Formula; Space group; Case; Functional; Remark; Result
elementary step CH₃C* + O* → CH₂C* + OH* on Mo(110); -; -; optB88-vdW//rev-vdW-DF2; not checked against measurements; reaction energy (each species adsorbed separately) 1.04 eV
gaseous GeMe2; -; name: dimethylgermanium; binary-encounter-Bethe (BEB) theory on Hartree-Fock orbitals with an ωB97M-V threshold; "not checked against measurements; a structure keeps a stray imaginary mode"; "peak total electron-impact ionization cross section 10.0 Å²; electron energy at the peak of the ionization cross section 64 eV"
silicon carbide; P6₃mc, #186; (0001) slab, 4H polytype, 20.1 Å slab, relaxed in the 1×1 cell, cut between atomic planes 1.89 Å apart, with Si outermost on one side and C on the other, on the side cut with C outermost, for the C atom 2.37 Å below the outermost atom; r2SCAN; may depend on the slab's thickness; "outward displacement from the bulk site -0.01 Å; lateral displacement from the bulk site 0.00 Å; Bader charge -2.68 e; shortest C-Si distance 1.879 Å; atomic magnetic moment 0.10 μB"
free pair of neutral silicon and tin atoms; -; lowest-lying state found, taken as positive with the positive pole at Sn; scalar-relativistic r2SCAN; -; dipole moment (2.2 Å apart) 0.77 D